First-principles data

HSE06+SOC run on tetragonal KN₃ in I4/mcm, electrons in the conduction band finished: maximum PF/τ at 300 K = 7.7 ×10¹⁰ W/(m K² s), maximum PF/τ at 600 K = 26 ×10¹⁰ W/(m K² s), maximum PF/τ at 900 K = 43 ×10¹⁰ W/(m K² s)
r²SCAN run on MgPtTeO₆ in P3̄1c, 600 K finished: lattice thermal conductivity along the a axis = 10 W/m-K, lattice contribution to the b-axis thermal conductivity = 10 W/m-K, phonon thermal conductivity parallel to c = 2.9 W/m-K
HSE06+SOC run on Ru₂HfSi in Fm3̄m, p-type conduction finished: S at carrier concentration 1e+18 cm⁻³ and T = 300 K = 338 μV/K, S at carrier concentration 1e+19 cm⁻³ and T = 300 K = 162 μV/K, S at carrier concentration 1e+20 cm⁻³ and T = 300 K = 57 μV/K
HSE06+SOC run on Ag₅SbS₄ in Cmc2₁ finished: intrinsic a-axis conductivity per unit relaxation time (σa/τ) at T = 900 K = 0.00059 ×10¹⁸ per Ω m s, conductivity-to-relaxation-time ratio (undoped, b direction, 900 K) = 0.00031 ×10¹⁸ per Ω m s, intrinsic σ/τ along c at 900 K = 0.00052 ×10¹⁸ per Ω m s
r²SCAN+rVV10 and r²SCAN run on Ba2YGaS5 in P-1 finished: ⟨ħω_LO⟩ = 31 meV
r²SCAN+SOC run on KInP₂S₇ in C2, electrons in the conduction band finished: S at carrier concentration 1e+18 cm⁻³ and T = 300 K = -634 μV/K, S at carrier concentration 1e+19 cm⁻³ and T = 300 K = -436 μV/K, S at carrier concentration 1e+20 cm⁻³ and T = 300 K = -242 μV/K, S at carrier concentration 1e+21 cm⁻³ and T = 300 K = -77 μV/K
r²SCAN run on double perovskite LiLa₂IrO₆ finished: Li-projected mean phonon frequency = 342 cm^-1, La-projected mean phonon frequency = 122 cm^-1, Ir-projected mean phonon frequency = 192 cm^-1, O-projected mean phonon frequency = 398 cm^-1
r²SCAN run on RbCo₂Se₃ in Cmcm finished: root-mean-square displacement of Rb along one axis at 0 K = 0.061 Å, root-mean-square displacement of Co along one axis at 0 K = 0.048 Å, root-mean-square displacement of Se along one axis at 0 K = 0.051 Å